First-principles data

The reaction O-H* + Si(nPr)Cl3 → O-Si(nPr)Cl2* + HCl (first ligand exchange) on α-cristobalite SiO2(101) with 4.9 single silanols per nm² (1.63 nm² cell) was studied in transition-state theory on ωB97M-V//r²SCAN+rVV10 (remark: r2SCAN+rVV10 missed its lab check on barriers; a higher saddle may lie on the way), where its log rate (base 10, s⁻¹ per free site) with the gas at 1 Torr as the initial state, at 100 °C equals -4.6, its log rate (base 10, s⁻¹ per free site) with the gas at 1 Torr as the initial state, at 200 °C equals -3.9, its log rate (base 10, s⁻¹ per free site) with the gas at 1 Torr as the initial state, at 300 °C equals -3.4, its log rate (base 10, s⁻¹ per free site) with the gas at 1 Torr as the initial state, at 400 °C equals -3.1, its log k (base 10, s⁻¹) referenced to the adsorbed state, T = 100 °C equals 0.0 and its log k (base 10, s⁻¹) referenced to the adsorbed state, T = 200 °C equals 2.4. The etch step (*Si)GeHCl2 + HF(g) → *SiH + GeHCl2F(g) (HF breaking the last Ge-Si back bond) on hydrogen-terminated silicon (111) with one Si-H bond per top-layer atom (periodic slab with a lateral area of 1.15 nm²) was studied in transition-state theory on HSE06-D3(BJ)//r²SCAN+rVV10 with a CCSD(T) cluster correction (remark: r2SCAN+rVV10 missed its lab check on barriers), where its log10 of the rate of passage through the TS in s⁻¹ per free site from the gas-phase reactant at 1 Torr and 25 °C equals -33.2, its log10 of the rate of passage through the TS in s⁻¹ per free site from the gas-phase reactant at 1 Torr and 250 °C equals -17.8, its log10 of the rate of passage through the TS in s⁻¹ per free site from the gas-phase reactant at 1 Torr and 600 °C equals -9.4, its decadic logarithm of the barrier-crossing rate constant in s⁻¹ from the adsorbed state at 25 °C equals -27.1 and its decadic logarithm of the barrier-crossing rate constant in s⁻¹ from the adsorbed state at 250 °C equals -10.5. Within transition-state theory on r²SCAN+rVV10, the reaction SnCl2(g) + H* → SnHCl2* (insertion in a surface bond) at a surface Ge atom next to Ge on H-covered Si(001)-2×1 (2.36 nm² cell) (remark: not checked against measurements) is found to have a lg(r/s⁻¹) per vacant site for reaction from the gas phase at 400 °C and 1 Torr of -4.4, a lg(r/s⁻¹) per vacant site for reaction from the gas phase at 600 °C and 1 Torr of -3.0, a lg(r/s⁻¹) per vacant site for reaction from the gas phase at 800 °C and 1 Torr of -2.0, a lg(r/s⁻¹) per vacant site for reaction from the gas phase at 1000 °C and 1 Torr of -1.4, a decadic logarithm of the unimolecular rate constant (s⁻¹) for reaction of the adsorbed complex at 400 °C of 2.7 and a decadic logarithm of the unimolecular rate constant (s⁻¹) for reaction of the adsorbed complex at 600 °C of 5.1. Within transition-state theory on rev-vdW-DF2//r²SCAN+rVV10, the etch step (*N)3Si(NH2) + H2O(g) → (*N)3Si(OH) + NH3(g) (H2O replacing NH2) on amorphous Si3N4 with NH2 and NH surface densities of 4.3 and 4.3 nm⁻² (initial coordination shell of the reacting Si: 4 N at 1.73, 1.73, 1.79 and 1.79 Å, scissile bond 1.73 Å, supercell area 1.16 nm²) (remark: r2SCAN+rVV10 missed its lab check on barriers; its edge-sharing tetrahedra may be unusually reactive; one patch of a glass that a learned potential made; one site of one small amorphous model; the surface is metastable, as it has a lower form) is found to have a log10 of the rate of passage through the TS in s⁻¹ per free site from the gas-phase reactant at 1 Torr and 250 °C of -3.8, a log10 of the rate of passage through the TS in s⁻¹ per free site from the gas-phase reactant at 1 Torr and 600 °C of -1.6, a decadic logarithm of the barrier-crossing rate constant in s⁻¹ from the adsorbed state at 25 °C of -7.9, a decadic logarithm of the barrier-crossing rate constant in s⁻¹ from the adsorbed state at 250 °C of 0.7 and a decadic logarithm of the barrier-crossing rate constant in s⁻¹ from the adsorbed state at 600 °C of 5.2.